{"compound": "V_O in amorphous In-Zn-O (In:Zn = 1:3 at. ratio)", "system": "realization no. 3 of the 153-atom cell", "method": "DD-PBE0 + transition-state theory with r2SCAN prefactors", "remark": "a learned potential made the glass; not checked against measurements; the highest saddle's energy is only estimated", "Ea(D) of the defect (q = +2, 100–400 °C) [eV]": 1.66, "common logarithm of the pre-exponential diffusion constant D₀ in cm² s⁻¹, charge state +2, 100 to 400 °C": -1.3}
{"compound": "an O vacancy in amorphous In-Zn oxide (In:Zn = 1:2)", "system": "156-atom sample no. 6", "method": "r2SCAN + transition-state theory", "remark": "a learned potential made the glass; not checked against measurements", "Ea(D) of the defect (q = +2, 100–400 °C) [eV]": 1.06, "common logarithm of the pre-exponential diffusion constant D₀ in cm² s⁻¹, charge state +2, 100 to 400 °C": -2.3}
{"compound": "oxygen vacancy in amorphous In–Ga–Zn–O (In:Ga:Zn = 1:2:1)", "system": "realization no. 8 of the 171-atom cell", "method": "HSE06 (relaxed in HSE06) + transition-state theory with r2SCAN prefactors", "remark": "a learned potential made the glass; not checked against measurements; the highest saddle's energy is only estimated; corrected for the glass's own relaxation", "Ea(D) of the defect (q = +2, 100–400 °C) [eV]": 1.31, "common logarithm of the pre-exponential diffusion constant D₀ in cm² s⁻¹, charge state +2, 100 to 400 °C": -1.6}
{"compound": "H interstitial in an amorphous In-Ga mixed oxide (In:Ga = 1:2 by moles of metal)", "system": "realization no. 4 of the 180-atom cell", "method": "HISS + transition-state theory with r2SCAN prefactors", "remark": "a learned potential made the glass; the activation energy is too high, to judge by measurements", "Ea(D) of the defect (q = +1, 100–400 °C) [eV]": 1.61, "common logarithm of the pre-exponential diffusion constant D₀ in cm² s⁻¹, charge state +1, 100 to 400 °C": -1.7}
{"compound": "interstitial H in amorphous InGaZnO4", "system": "168-atom sample no. 2", "method": "HISS + transition-state theory with r2SCAN prefactors", "remark": "a learned potential made the glass; the activation energy is too high, to judge by measurements", "Ea(D) of the defect (q = +1, 100–400 °C) [eV]": 1.15, "common logarithm of the pre-exponential diffusion constant D₀ in cm² s⁻¹, charge state +1, 100 to 400 °C": -1.6}
{"compound": "oxygen vacancy in amorphous In–Ga–Zn–O (In:Ga:Zn = 10:1:1)", "system": "realization no. 3 of the 177-atom cell", "method": "HSE06 + transition-state theory with r2SCAN prefactors", "remark": "a learned potential made the glass; not checked against measurements; corrected for the glass's own relaxation", "Ea(D) of the defect (q = +2, 100–400 °C) [eV]": 1.41, "common logarithm of the pre-exponential diffusion constant D₀ in cm² s⁻¹, charge state +2, 100 to 400 °C": -0.7}
{"compound": "interstitial H in amorphous In-Ga-Zn-O with an In:Ga:Zn atomic ratio of 2:1:1", "system": "mean across samples", "method": "HISS + transition-state theory with r2SCAN prefactors", "remark": "a learned potential made the glass; the activation energy is too high, to judge by measurements", "Ea(D) of the defect (q = +1, 100–400 °C) [eV]": 1.37}
{"compound": "interstitial H in amorphous In-Ga-Zn oxide (In:Ga:Zn = 1:3:6)", "system": "mean over samples", "method": "HSE06 + transition-state theory with r2SCAN prefactors", "remark": "a learned potential made the glass; the activation energy is too high, to judge by measurements", "Ea(D) of the defect (q = +1, 100–400 °C) [eV]": 1.13}